Computed values

Calculations on cubic perovskite caesium calcium fluoride with G₀W₀@r2SCAN yield a calculated difference between the direct and fundamental G0W0 band gaps without excitonic effects of 0.00 eV.

With G₀W₀@r2SCAN, we obtain for Sr<sub>12</sub>(O<sub>2</sub>)<sub>13</sub> (P-1) a calculated difference between the direct and fundamental G0W0 band gaps without excitonic effects of 0.02 eV.

With G₀W₀@r2SCAN, we obtain for LiHSO4 (P1) a calculated difference between the direct and fundamental G0W0 band gaps without excitonic effects of 0.15 eV.

Calculations on Ca2PCl (R-3m) with G₀W₀@r2SCAN yield a calculated difference between the direct and fundamental G0W0 band gaps without excitonic effects of 0.05 eV.